TiC(001)/P4mm-PbZr0.5Ti0.5O3(001)/TiC(001) capacitor under short-circuit boundary conditions, 16 cation planes thick, ending in (Zr,Ti)O2 below and PbO above, ordered alloy, rock-salt TiC strained to fit the film, abrupt single-domain model, polarized toward the top interface, at the interface that the polarization points toward / r2SCAN+rVV10 (remark: not checked against measurements; the electrode is strained by up to 7.7%) / areal density of Pb(film)–Ti(electrode) contacts: 18.9 per nm² / shortest Pb(film)–Ti(electrode) distance: 2.82 angstrom / mean interfacial bond length between film Pb and electrode Ti: 3.20 angstrom